Q: What does r2SCAN+rVV10 give for the band of the bend of OH bonded to Hf and Si (the higher in wavenumber of 2 such; one mode per cell) at the reacting site after the step Hf-O-H* + InMe3 → Hf-O-InMe2* + CH4 (earlier: HfCl4 binds at O-H and loses Cl as HCl, then H2O replaces the grafted group's Cl with OH, releasing HCl (three times)) on α-cristobalite SiO₂(101) surface with 4.9 single silanol groups per nm² (1.6 nm² supercell) (remark: the product may have lower forms)?
A: The share of the named motion in the band is 73 %.